Computed values

MnPt₂O₆ in #162 by DFT-r2SCAN → site-averaged Mn spin moment (incl. induced contributions) 3 Bohr magnetons
Ag₂VF₆ in #136 by r2SCAN+U → site-averaged V spin moment (incl. induced contributions) 1 Bohr magnetons
CsRb2TiCl6 in Pmmn by r2SCAN+U+rVV10 → site-averaged Ti spin moment (incl. induced contributions) 1 Bohr magnetons
Sr₃NiRu₂O₉ in #164 by DFT-r2SCAN → site-averaged Ni spin moment (incl. induced contributions) 1.91 Bohr magnetons, site-averaged Ru spin moment (incl. induced contributions) 2.79 Bohr magnetons
FeSe₂O₅ in #15 by r2SCAN+U → site-averaged Fe spin moment (incl. induced contributions) 4 Bohr magnetons
LiLa₂OsO₆ in #14 by DFT-r2SCAN → site-averaged Os spin moment (incl. induced contributions) 3 Bohr magnetons
(NH₄)₃KCu₂Cl₈·4H₂O in #81 by r2SCAN+U+rVV10 → site-averaged Cu spin moment (incl. induced contributions) 1 Bohr magnetons
RaFeIO₆ in #149 by DFT-r2SCAN → site-averaged Fe spin moment (incl. induced contributions) 5 Bohr magnetons
Cs2ReCl6 in Fm-3m by r2SCAN+rVV10 → site-averaged Re spin moment (incl. induced contributions) 3 Bohr magnetons
Sr₃MgTc₂O₉ in #164 by DFT-r2SCAN → site-averaged Tc spin moment (incl. induced contributions) 1.65 Bohr magnetons
TlCr₂SnO₈ in #12 by DFT-r2SCAN → site-averaged Cr spin moment (incl. induced contributions) 0.50 Bohr magnetons
CaMn₂As₂ in #164 by DFT-r2SCAN → site-averaged Mn spin moment (incl. induced contributions) 4.64 Bohr magnetons
BaLaFe2O6 in P4/mmm by DFT-r2SCAN → site-averaged Fe spin moment (incl. induced contributions) 4.34 Bohr magnetons
Ag3FeV2O8 in C2/c by r2SCAN+U → site-averaged Fe spin moment (incl. induced contributions) 5 Bohr magnetons
MnF₂ in #205 by r2SCAN+U → site-averaged Mn spin moment (incl. induced contributions) 5 Bohr magnetons
A15 V₃Si by DFT-r2SCAN → site-averaged V spin moment (incl. induced contributions) 0.25 Bohr magnetons
BaCo(PO4)2 in R-3 by r2SCAN+U → site-averaged Co spin moment (incl. induced contributions) 1 Bohr magnetons
Sr₂Mn₂P₂N in #12 by DFT-r2SCAN → site-averaged Mn spin moment (incl. induced contributions) 3.58 Bohr magnetons
ZrMoO4 in C2/m by r2SCAN+U → site-averaged Mo spin moment (incl. induced contributions) 2 Bohr magnetons
RbSrRuO₃ in #12 by DFT-r2SCAN → site-averaged Ru spin moment (incl. induced contributions) 2.66 Bohr magnetons
Cs2TcIBr5 in I4mm by r2SCAN+rVV10 → site-averaged Tc spin moment (incl. induced contributions) 3 Bohr magnetons
ScTi₂Nb in #123 by DFT-r2SCAN → site-averaged Ti spin moment (incl. induced contributions) 1.85 Bohr magnetons
LiTl₂MnI₆ in #2 by DFT-r2SCAN → site-averaged Mn spin moment (incl. induced contributions) 4 Bohr magnetons
LaIn2 in Imma by DFT-r2SCAN → site-averaged La spin moment (incl. induced contributions) 0.39 Bohr magnetons